At the DFT-PBE level, the PtTh(2 1 1) surface [Pm-3m, cubic] shows a surface energy per unit area of 0.83 J m⁻².
According to DFT-PBE, the (10-11) surface of hcp Rh [P63/mmc] has a surface energy per unit area of 2.14 J m⁻².
At the DFT-r2SCAN level, the (51-1) surface of HfZr2 [Cm] shows a surface energy per unit area of 1.92 J m⁻².
According to optB86b-vdW, the (11-1) surface of Cu2GeI4 [P2/m] has a surface energy per unit area of 0.24 J m⁻².
According to DFT-PBE, the Heusler Zn2AuCu(3 3 1) surface [Fm-3m, cubic] has a surface energy per unit area of 0.94 J m⁻².
According to r²SCAN+rVV10, the (10-10) surface of scandium polonide (ScPo) [P63/mmc, hexagonal] has a surface energy per unit area of 0.68 J m⁻².
According to r²SCAN+rVV10, the BeBaS2(0 1 0) surface [C2/c, monoclinic] has a surface energy per unit area of 0.44 J m⁻².
At the DFT-PBE level, the Au2CsGe2(0 0 1) surface [Cmcm, orthorhombic] shows a surface energy per unit area of 0.22 J m⁻².
According to r²SCAN+rVV10, the ThGeTe(0 0 1) surface [I4/mmm, tetragonal] has a surface energy per unit area of 0.43 J m⁻².
According to DFT-r2SCAN, the (001) surface of Ba2PtAg [P21/m] has a surface energy per unit area of 0.42 J m⁻².
At the DFT-PBE level, the (011) surface of La3Ru [Pnma] shows a surface energy per unit area of 0.69 J m⁻².
According to DFT-r2SCAN, the (11-20) surface of Ac3Mg3Ni2Ag [P-62m] (no spin) has a surface energy per unit area of 0.81 J m⁻².